First-principles data

Compound	Space group	Method	Formation energy [eV/atom]
NaSr3Nb6W3Te3O36	P-3m1, no. 164	DFT (r2SCAN)	-2.33
Al4Ge3	Imm2	DFT (r2SCAN)	0.05